DFT results

At the HISS level, InGaSSe2 in Cc (-0.5% isotropic strain within the (010) plane) shows a calculated lowest direct bandgap of 2.532 eV.
According to PBEsol, CuGaCl4 in I-4 has a Voigt–Reuss–Hill shear modulus of 6.42 GPa, an aggregate Young's modulus Y (VRH) of 15.22 GPa, an elastic constant C11 of 13.00 GPa, an elastic constant C12 of 1.12 GPa and an elastic constant C13 of 8.44 GPa.